First-principles data

At the r2SCAN with HSE06 band edges level, Cl on O's site in cubic La2O3 (space group Ia-3) (in the growth that favours it most, with chemical potentials relative to the elements of -4.39 eV for Cl and -6.12 eV for O) (remark: not converged with the cell's size; not checked against measurements) shows a defect formation energy of the +1 charge state for EF at the valence band edge of -2.57 eV and a defect formation energy E^f for a mid-gap Fermi level of -0.11 eV.